We ran PBE+rVV10L on AuCuSn8 (010) (C222) (17.7 Å slab) and found that its density of states within about 0.2 eV of the Fermi level is 0.513 states/eV per atom.

When TaSiC2 (11-20) (R3m) (9.6 Å slab) is calculated with PET-OMat-S (machine-learned potential), the surface energy is 1.86 J/m2.